Calculated properties

We ran hybrid DFT (HSE06) on a Li–Sn defect pair (Li_Ga–Sn_Ga) in α-gallium mononitride (charge 0, spin 1/2, about C1 symmetry, nucleus: Ga with 4 N at 1.92 to 1.95 Å, 1.95 Å from the atom with the most spin) (remark: the isotropic part lacks core polarization) and found that its ⁶⁹Ga isotropic hyperfine coupling is -93.9 MHz and its anisotropic part (A∥ − a_iso)/2 of the ⁶⁹Ga hyperfine interaction is 2.58 MHz.